Simulation summary

| Formula | System | Functional | Remark | Stretched Mo-O bond length in the TS geometry (bond breaking) [Å] | abs(ν_imag) at the TS, rigid slab [cm^-1] | net atomic Bader charges summed over the adsorbate in the transition state [e] | ZPE correction to the forward barrier [eV] |
|---|---|---|---|---|---|---|---|
| MoO₂Cl₂* → MoOCl₂* + O* on Mo(110) precovered with 5.3 Cl/nm² | slab cell with a surface area of 1.12 nm² | rev-vdW-DF2 | the layer rearranges into a higher form than its reference, and a lower one may exist | 2.75 | 44 | -1.96 | -0.01 |